Simulation summary

With HSE06 hybrid DFT, we obtain for the P_As defect (site 5 of 7) in InGa6As7 (indium gallium arsenide) (No. 8) (1 out of 21) a theoretical widest gap near the Fermi level of 0.941 eV and a theoretical gap between filled and empty levels of 0.941 eV.

Calculations on the Ru_Ta defect in tantalum disulfide (No. 166) (1 out of 8) with rVV10 yield a substitution energy of 1.21 eV.

With DFT-LDA, we obtain for a (100)-oriented surface of tetragonal Heusler Rh2CoSb (3.9 Å thick) a work function of 4.66 eV.

Calculations on a (101)-oriented surface of intermetallic Ta3Al2 (No. 127) (10.8 Å thick) with HSE06 hybrid DFT yield a density of states within about 0.2 eV of the Fermi level of 0.346 states/eV per atom.

Calculations on a (10-10)-oriented surface of intermetallic NiCu (No. 194) (8.6 Å thick) with EAM (force field) yield a surface energy of 2.66 J/m².

With DFT-LDA, we obtain for a (010)-oriented surface of YGe2NbO6 (No. 38) (6.2 Å thick) an electron affinity of 3.55 eV.

Calculations on the Se_Te defect in a sheet of germanium telluride (Se doping level: 11.1%) with HISS+SOC (remark: doubtful) yield an ionization potential of 5.80 eV.

Calculations on the Ga_Sn defect (next to 3 S, 2 Se and 1 Te) in Sn4S3Se2Te3 (No. 8) (1 out of 8) with r2SCAN meta-GGA yield a substitution energy of 0.11 eV.

With GAM, we obtain for the Sb_Si defect in ThSiSe (No. 139) (1 out of 10) a density of states within about 0.4 eV of the Fermi level of 0.265 states/eV per atom.

With r²SCAN+D3(BJ), we obtain for the Va_Y[0] defect in Y3IrAl3SnGe (No. 143) (27-atom host supercell) a density of states within about 0.4 eV of the Fermi level of 0.230 states/eV per atom.

Calculations on a nanosheet of HfZrTi2Se8 (hafnium zirconium titanium selenide) (No. 12) (1L) with rVV10 yield a formation energy of -1.07 eV per atom.

With rVV10, we obtain for a nanosheet of Hf2Ti2SnS10 (hafnium titanium tin sulfide) (No. 12) (2 layers thick) a cleavage energy of 0.40 J/m².

With r²SCAN+SOC, we obtain for the Pt_Al[0] defect (site 2 of 2) in intermetallic TaPt12Al3 (No. 123) (32-site supercell, all Δμ = 0 relative to the elemental phases) (remark: doubtful: it includes the strain energy of another functional's geometry) a formation energy of 3.05 eV.

Calculations on the (11-20) surface of NiAg2Cu4 (R3m) (5.3 Å film) with r2SCAN meta-GGA yield a surface energy of 1.38 J/m².

Calculations on a (100)-oriented surface of intermetallic BaScSn (No. 129) (9.9 Å thick) with r²SCAN+rVV10 yield a surface energy of 0.91 J/m².

With HISS+SOC, we obtain for a (110)-oriented surface of Bi2SeO6 (No. 68) (5.3 Å thick) (remark: doubtful: it includes the strain energy of another functional's geometry) a surface energy of 0.06 J/m².

Calculations on HfSnGe2O8 (No. 65) with BEEF-vdW yield a theoretical widest gap near the Fermi level of 2.039 eV and a theoretical gap between filled and empty levels of 2.039 eV.

With r2SCAN meta-GGA, we obtain for a nanosheet of AgP2VS6 (remark: not the ground state) a largest spin moment on one atom of 1.837 μB.

Calculations on the P_Se defect in TiNbSe (titanium niobium selenide) (No. 129) (1 out of 8) with r²SCAN+D3(BJ) yield a lattice constant a of 3.348 Å, a lattice constant c of 9.641 Å, a mean distance from the doped site to its 5 nearest neighbours of 2.496 Å and a change in volume per atom of -1.513 %.

With HSE06 hybrid DFT, we obtain for a (11-20)-oriented surface of intermetallic Hf2NiCu3Ga2 (No. 156) (10.3 Å thick) a density of states within about 0.2 eV of the Fermi level of 0.448 states/eV per atom.

With DFT (PBEsol), we obtain for MgBeGe2P3Sb (No. 1) a formation energy of -0.14 eV per atom.

With DFT-LDA, we obtain for a neutral Ti vacancy in TiGe3O8 (P2/m) (48-atom cell, from the pure elements) (remark: doubtful: it includes the strain energy of another functional's geometry) a formation energy of 15.90 eV.

Calculations on a (001)-oriented surface of intermetallic TiPt2Zn2 (No. 12) (8.8 Å thick) with r2SCAN meta-GGA yield a density of states within about 0.2 eV of the Fermi level of 0.493 states/eV per atom.

Calculations on a (001)-oriented surface of sodium bifluoride (No. 58) (8.6 Å thick) with SCAN yield an electron affinity of 1.02 eV.